- (32-51) TB in hcp-Hf: r²SCAN (remark: this method missed its lab check) grain boundary energy 0.893 J/m², excess volume per area 0.13 Å
- the Σ33 (714)[11-2] symmetric tilt grain boundary in bcc Ta: PBEsol (remark: the same calculation in r2SCAN missed its lab check; may depend on the cell's size) grain boundary energy 1.449 J/m²
- Σ29 (730)[001] symmetric tilt grain boundary in bcc Nb: r²SCAN (remark: this method missed its lab check; may depend on the cell's size) grain boundary energy 1.238 J/m², excess volume per area 0.26 Å
- the Σ29 (520)[001] symmetric tilt grain boundary in fcc Al: RPBE (remark: the same calculation in r2SCAN missed its lab check) grain boundary energy 0.515 J/m²